Crystal & Space group & Case & Theory & Remark & Result \\
\hline
InP (110) surface, otherwise clean & - & reaction C2H5* + H* → C2H6(g) (recombinative desorption) at two bonded surface atoms (In-C2H5 and P-H), 1.47 nm² simulation cell & RPBE//r2SCAN+rVV10 & not checked against measurements & reaction energy (to the separated products) -0.61 eV; reaction energy (to the adsorbed products, before desorption) -0.46 eV; desorption energy of the gaseous product -0.14 eV \\
sapphire (Al2O3) & - & Sc_{Al} defect, charge +1, spin 1/2, about C1 symmetry, nucleus: Al with 5 O at 1.78 to 1.97 Å, 2.4 Å from the atom with the most spin & HSE06 & the isotropic part lacks core polarization & principal ²⁷Al hyperfine value (smallest in size) -10.6 MHz; principal ²⁷Al hyperfine value (middle in size) -12.8 MHz; principal ²⁷Al hyperfine value (largest in size) -12.9 MHz \\
HfSiO4 & I41/amd & nearest-neighbor F_{O}–N_{O} pair, charge -1, spin 1/2, about Cs symmetry, nucleus: O with 1 Si at 1.65 Å and 2 Hf at 2.08 to 2.25 Å, 1.65 Å from the atom with the most spin, mean of 2 alike & HSE06 & this charge is never the stable one & principal ¹⁷O hyperfine value (smallest in size) -26.4 MHz; principal ¹⁷O hyperfine value (middle in size) -26.7 MHz; principal ¹⁷O hyperfine value (largest in size) -47.6 MHz; core-polarization part of the isotropic ¹⁷O hyperfine coupling 5.04 MHz \\
an extra Mg atom in amorphous SiOₓ with x = 1.75 & - & charge 0, mean over cells' lowest sites & PBEsol on r2SCAN geometries & not checked against measurements; the glass is a bond-switching model & solution energy (against bulk Mg) 0.79 eV; solution energy (against a free Mg atom) -0.92 eV \\
clean Si(100) surface with the p(2×2) buckled-dimer reconstruction & - & one impact of a neutral 50 eV Ne atom, at normal incidence, aiming point 0.1 Å from the highest Si atom, line of incidence 0.10 Å from surface Si and 1.82 Å from Si at a depth of 1.4 Å, substrate at 0 K & r2SCAN & not checked against measurements; the pseudopotentials make the closest collision's repulsion too low; the slab is thin for this impact; not converged with the k-mesh; one trajectory, not a mean & lasting energy change (of the relaxed slab and whatever left it, at rest, over the untouched slab and the free projectile) 9.60 eV \\
beta-SiC & - & Co_{Si} defect, 3C polytype, charge 0, spin 1/2, about Cs symmetry, nucleus: Co with 4 C at 1.93 to 1.94 Å, part of the defect and with the most spin & DD-PBE0 on HSE06 geometries & transition-metal guests' couplings missed their lab check; the orbital term is left out, and may be large & isotropic ⁵⁹Co hyperfine coupling a -66.8 MHz; axial ⁵⁹Co hyperfine coupling b (A∥ = a + 2b) 125 MHz \\
indium zinc oxide (amorphous, 1 In per 3 Zn) & - & In atom (bonded to 6 O; 3.13 Å from the defect) at an O vacancy holding one H (charge -1; as H on metal; the missing O was bonded to 1 In and 3 Zn; nearest metals In at 1.5 Å, Zn at 1.8 Å, Zn at 1.9 Å, Zn at 2.2 Å and In at 3.3 Å) & r2SCAN & not checked against measurements; a learned potential made the glass; it may ionize in a larger cell; metals trap two of the electrons, and in HSE06 such forms are almost never as stable as charge +1; without the cell's charged background, about 0.2 eV higher per unit of positive charge; with the core hole its sign may differ & initial-state In 1s binding-energy shift (relative to its element's mean in the defect-free film) -0.02 eV; initial-state In 1s binding-energy shift (relative to the same atom without the defect) 0.01 eV \\
bare Cu(100) & - & O atom (bonded to O, and to 2 Cu of the surface; one of 2 alike) of intact adsorbed O3, coverage 0.99 per nm² & RPBE ΔSCF on r2SCAN+rVV10 geometries & not checked against measurements; at best metastable, as a reacted form is lower & core-level O 1s binding-energy shift (relative to O bonded to O in gaseous O3, after adding the adsorbate-free surface's work function) -6.32 eV \\
the aqueous cleavage of the Si-O bond of Si(OH)2F-OSi(OH)3 (a cluster model of SiO2) by acid hydrolysis with H3O⁺ & - & 6 further explicit waters, etchant at 1 mol/L, associative path & ωB97M-V/SMD//B3LYP-D4 & this method missed its lab check; probably too high, as the hydronium must stay beside the bond & electronic energy of the product complex relative to the separated reactants -56.8 kJ/mol \\
clean (111) surface of aluminum & - & surface Al atom (bonded to 8 Al, and to F of the adsorbate; 0.4 Å above the adsorbate-free surface's top heavy atom) beside reacted NF3 (split into N (on Al) and 3 × F (on Al)), θ = 0.91 nm⁻² & PBEsol ΔSCF on r2SCAN+rVV10 geometries & its lab check passed, but had no case like this; other products may be lower & core-level Al 2p3/2 binding energy (from the Fermi level, calibrated to one measured line) 73.18 eV; core-level Al 2p3/2 binding-energy shift (relative to the substrate's own line) 0.54 eV \\
amorphous InGaZnO4 quenched at 3 K/ps & - & In atom (neighbours O at 2.05, 2.08, 2.09, 2.26 and 2.45 Å; nearest metal Zn at 2.92 Å; 6.3 Å from the defect) at an O vacancy holding one H (charge 0; as H on metal; the missing O was bonded to 2 In and 1 Ga; nearest metals Ga at 1.7 Å, In at 2.0 Å, In at 2.4 Å, Ga at 3.3 Å and Zn at 3.4 Å) & r2SCAN & a learned potential made the glass; it may ionize in a larger cell; this form is never the stable one in HSE06 & net s spin on the atom (in its PAW sphere) 0.009 electrons; net p spin on the atom (in its PAW sphere) 0.004 electrons; net d spin on the atom (in its PAW sphere) 0.001 electrons \\
H/Ge(111) at a coverage of one H on every top-layer Ge atom & - & etch step (*Ge)Si(OH)3 + HCl(g) → *GeH + SiCl(OH)3(g) (HCl breaking the last Si-Ge back bond), lateral cell size: 1.25 nm² & HSE06-D3(BJ)//r2SCAN+rVV10 & its k-points omit Γ, so the gap may be too wide & lowest unoccupied level of the slab (after the step, with any gaseous product gone, relative to vacuum) -3.05 eV \\
wurtzite BeO & P63mc & nearest-neighbor F_{O}–F_{O} pair, charge 0, atom: F with 3 Be at 1.53 to 1.85 Å, part of the defect & r2SCAN & leaves out electrons in basins with no nucleus & Bader charge of F (ground state) -0.99 e \\
AlN & - & nearest-neighbor Mg_{Al}–Ti_{Al} pair, charge -1, spin 1/2, about Cs symmetry, nucleus: N with 3 Al at 1.87 Å and 1 Ti at 2.09 Å, 2.09 Å from the atom with the most spin & r2SCAN on HSE06 geometries & - & quadrupole coupling eQVzz/h of ¹⁴N 0.27 MHz; net spin on the atom (in its Voronoi cell) 0.032 electrons \\
clean (0001) surface of ruthenium & - & C atom (bonded to H, 2 C and Mo, and to Ru of the surface; C-C 1.43 Å, C-Mo 2.38 Å, C-surface Ru 2.49 Å) of intact adsorbed Mo(C6H6)2, θ = 0.99 nm⁻² & PBEsol ΔSCF on r2SCAN+rVV10 geometries & its lab check passed, but had no case like this; partly dissociated, with a bond stretched by over 18%; at best metastable, as a reacted form is lower & core-level C 1s binding energy (from the Fermi level, calibrated to one measured line) 284.69 eV \\
MgZnSe2 & P-4m2 & As_{i} defect, atomically ordered alloy, growth limit most favourable to defect formation, arsenic chemical potential of 0 eV measured from the element & r2SCAN+rVV10 with HSE06 band edges & a lower state may be missing; the guest may have taken a host atom's site; not checked against measurements & formation energy with Fermi level at valence band top (charge +2) 0.79 eV \\
indium zinc oxide (amorphous, 5 In per 1 Zn) & - & O atom (bonded to 4 In; 2.63 Å from the defect) at an O vacancy (charge +2; the missing O was bonded to 3 In and 1 Zn; nearest metals In at 2.2 Å, In at 2.3 Å, Zn at 2.7 Å, In at 2.7 Å and In at 3.4 Å) & LAK on r2SCAN geometries & such values missed their lab check; a learned potential made the glass & quadrupole coupling C_Q of ¹⁷O -1.94 MHz \\
six-coordinated surface site of GaF3(01-12) & - & reaction GaBr2* + F* + HBr(g) → GaBr3* + HF(g) at a top Ga atom (originally bonded to 6 F), in-plane supercell area: 2.01 nm2 & rev-vdW-DF2//r2SCAN+rVV10 & not checked against measurements; a state may be metastable & reaction energy of the ligand's uptake 0.53 eV \\
O-covered Ir(111) (0.25 ML, fcc sites, 2×2) & - & C atom (bonded to H, 2 C and Ir; C-C 1.43 to 1.51 Å, C-Ir 2.18 Å; one of 4 alike) of intact adsorbed (1,3-cyclohexadiene)(methylcyclopentadienyl)iridium, θ = 0.98 nm⁻² & r2SCAN ΔSCF on r2SCAN+rVV10 geometries & its lab check passed, but had no case like this; partly dissociated, with a bond stretched by over 18%; a bond of the surface opens & core-level C 1s binding energy (from the Fermi level, calibrated to one measured line) 284.10 eV \\
BaTiO3/BaZrO3 superlattice (perovskite structure, (110) orientation) & - & 3:1 cation layers per repeat, no external stress & LDA & not checked against measurements & energy relative to 0.75 perovskite BaTiO3 + 0.25 perovskite BaZrO3 26.1 meV per formula unit \\
H transfer to the surface (SiH2Cl2* → SiHCl2* + H*) on the Si-terminated Mo3Si(110) slab with a preadsorbed Br layer of 7.4 atoms nm⁻² & - & periodic surface cell of 1.35 square nanometres & r2SCAN+rVV10//rev-vdW-DF2 & the same calculation in rev-vdW-DF2 missed its lab check on clean surfaces' barriers; the saddle has no imaginary mode on a rigid slab; the layer rearranges into a higher form than its reference, and a lower one may exist & activation barrier from the adsorbed reactant 1.12 eV; energy of the transition state relative to the gas-phase reactant 0.78 eV \\
amorphous In-Ga-Zn oxide (In:Ga:Zn = 1:1:2) & - & Zn atom (bonded to 4 O at 1.93 to 2.04 Å), defect-free, quenched sample 7 & HSE06 on r2SCAN geometries & such values missed their lab check; a learned potential made the glass & quadrupole coupling C_Q of ⁶⁷Zn -10.0 MHz \\
rutile GeO2 & P42/mnm & Al on Ge's site next to F on O's site, in its lowest form at each charge & DD-r2SCAN & not checked against measurements & lowest principal value of the elastic dipole (positive if it expands the crystal) (charge 0) -2.8 eV; middle principal value of the elastic dipole (positive if it expands the crystal) (charge 0) -0.3 eV; highest principal value of the elastic dipole (positive if it expands the crystal) (charge 0) 6.0 eV \\
indium gallium oxide (amorphous, 2 In per 1 Ga) & - & O atom (bonded to 3 In and 2 Ga; 3.26 Å from the defect) at an O vacancy holding one H (charge -1; as H on metal; the missing O was bonded to 2 In and 2 Ga; nearest metals In at 1.9 Å, Ga at 1.9 Å, Ga at 2.1 Å, In at 2.6 Å and Ga at 3.5 Å) & HSE06 on r2SCAN geometries & such values missed their lab check; a learned potential made the glass; metals trap two of the electrons, and in HSE06 such forms are almost never as stable as charge +1 & quadrupole coupling C_Q of ¹⁷O 2.15 MHz \\
clean (110) surface of molybdenum & - & gain peak (mostly the C-O stretch of CO bonded to W; the lower in wavenumber of 2 such) in the infrared difference spectrum (after less before, reacting groups only, field normal to the surface, 20 cm-1 line width) of the step W(CO)6 → W(CO)5* + CO*, slab model with a cell area of 1.1 nm² & r2SCAN+rVV10 & not checked against measurements; the product may have lower forms & infrared intensity gained (per cell, as that of one line of the same height) 15 km/mol \\
Al2O3/GaN(0001) & - & N atom (bonded to 1 N at 1.52 Å and 3 Ga at 2.02 to 2.10 Å; 1.6 Å from the defect's centre; 6.4 Å into the GaN from the interface at the N face (000-1) of GaN) at a Ga vacancy (charge +3; 6.1 Å into the GaN from the interface at the Ga face (0001) of GaN) in a stack & HSE06 ΔSCF & atoms' shifts narrowly missed their lab check; one small model of the interface; the glass has partly ordered; atoms move off their sites & core-level N 1s binding-energy shift (relative to the same atom without the defect) 2.16 eV \\
interstitial H in the GeO2/Ge(001) interface region & - & 2.5 Å from interface 2 into the Ge, q = +1: bonded to 1 O, q = -1: bonded to 1 Ge & HSE06 & one site in one model; includes a wider rearrangement of the stack; not converged with the cell's size; its depth differs with its charge; this method missed its lab check & effective correlation energy U (charge 0) -0.37 eV \\
lone aluminum adatom on monolayer WSe2 & - & - & transition-state theory on rev-vdW-DF2 with r2SCAN+rVV10's prefactor & the same calculation in r2SCAN+rVV10 missed its lab check on barriers; the program warned about an electronic state; only a scale, as the barrier is under 3 kT & rate per path of hopping in the easiest direction (400 °C) 2e+11 s⁻¹ \\
ZnO & - & nearest-neighbor Cu_{Zn}–S_{O} pair, charge 0, spin 1/2, about Cs symmetry, nucleus: S with 1 Cu at 2.22 Å and 3 Zn at 2.25 to 2.26 Å, part of the defect, 2.22 Å from the atom with the most spin & HSE06 & the isotropic part lacks core polarization & principal ³³S hyperfine value (smallest in size) 23.5 MHz; principal ³³S hyperfine value (middle in size) 23.6 MHz; principal ³³S hyperfine value (largest in size) 60.3 MHz \\
(0001) surface of α-quartz SiO2 bearing 9.7 geminal silanols per nm² & - & one impact of a neutral 25 eV Ar atom, incident along the normal, aimed at a point 0.1 Å from the highest Si atom, on a line that passes 1.36 Å from O at the top and 1.42 Å from O 0.2 Å below the top, slab at 0 K, at the moment of the greatest force on the projectile & PBEsol on r2SCAN geometries & not checked against measurements; one trajectory, not a mean & potential energy (relative to the slab at rest and the projectile far away) 10.31 eV \\
Ti3Al & P63/mmc & random distribution of aluminum vacancies, defect-to-lattice-site ratio 6.2:100, corresponding to 25% of the aluminum positions & r2SCAN on PBEsol geometries & the lattice partly rebuilt itself on relaxing; a cell changed shape, which a film might not allow; not fully relaxed & density of states at the Fermi level 1.0 states/(eV atom) \\
BN & F-43m & Mn on B's site, net spin 3 μB at charge +1 and 4 μB at charge 0, in a metastable form at charge +1 & HSE06 & - & mass-weighted displacement ΔQ between the charge states (+1/0) 0.92 amu^½ Å; largest displacement of an atom between the charge states (+1/0) 0.10 Å \\